Computed values

1. corundum (aluminum oxide), As_{i} center: r2SCAN with HSE06 band edges unpaired electrons (charge +5) 0.00, unpaired electrons (charge +3) 0.00, unpaired electrons (charge +1) 0.00, unpaired electrons (charge -1) 0.00, unpaired electrons (charge -2) 1, unpaired electrons (charge -3) 0.00
2. Al5C3N (P6_3/mmc, #194), N_{C} center, Wyckoff position 4f (1/3, 2/3, 0.14): r2SCAN with HSE06 band edges transition level above valence band (+1/0) 2.30 eV, transition level below conduction band (+1/0) 0.02 eV